Calculated properties

* C2H8N2 [P21/c, No. 14]: MS-PBEl electron effective mass 0.66 electron masses
* Nb3Mo5 [P4/mmm, No. 123]: PET-OMAD-S (machine-learned potential) volume 16.1 Å³ per atom
* zirconia (ZrO2) [P42/nmc, No. 137], +0.75% shear strain between [001] and [110]: DFT (PBEsol) electron effective mass 0.76 electron masses
* Ca2AlO4 [I4/mmm, No. 139]: DFT (PBEsol) volume 11.4 Å³ per atom
* L12 Cu3Au [Pm-3m, No. 221]: optB86b-vdW (remark: doubtful) mean Fermi velocity 8.424 10⁵ m/s
* MgRh2S4 [Fd-3m, No. 227], on the lattice of MnRh2S4: DFT (PBEsol) Poisson's ratio (Hill average) 0.419, longitudinal speed of sound in a polycrystal 6.002 km/s, transverse speed of sound in a polycrystal 2.246 km/s, elastic Debye temperature 295.6 K
* Bi3AsS3Te3 [Pm]: hybrid DFT (HSE06) calculated band gap 0.70 eV
* Ba2HgMoO6 [Fm-3m, No. 225]: DFT (r2SCAN) volume 15.1 Å³ per atom
* BaIrGeO6 [P312, No. 149]: PBEsol+SOC magnetic moment 0.16 μB per atom
* SrCaNI [R-3m, No. 166]: DD-PBE0 calculated band gap 3.30 eV
* InGaS2Se [Cmc21, No. 36]: HSE06+D3(BJ) calculated smallest direct gap 2.569 eV, median energy of the optical transitions 6.382 eV
* TaVSi2As2 [P4mm, No. 99], +3.6% biaxial strain in the (110) plane, other dimensions held: DFT (LDA) density of states within about 0.2 eV of the Fermi level 0.271 states/eV per atom, energy relative to the unstrained cell 47.57 meV/atom, mean in-plane stress, positive in tension 13.14 GPa